DFT results

Al₅AsTe₃Se (space group Imm2, No. 44) was studied in r²SCAN, where its DOS within ~0.4 eV of EF equals 0.328 states/eV per atom and its highest Gamma-point phonon wavenumber of the calculated cell equals 264.8 cm^-1.